First-principles data

a single P adatom on Cu(100)
functional: r2SCAN+rVV10
remark: not checked against measurements
adatom adsorption energy, E_ads = E(slab+atom) − E(slab) − E(atom): -4.741 eV

single adatom of W on Ru(0001) with one quarter of its top-layer sites taken by In
functional: PBEsol
remark: the same calculation in r2SCAN+rVV10 missed its lab check on metal adatoms; the added element's arrangement is assumed
adatom adsorption energy, E_ads = E(slab+atom) − E(slab) − E(atom): -7.518 eV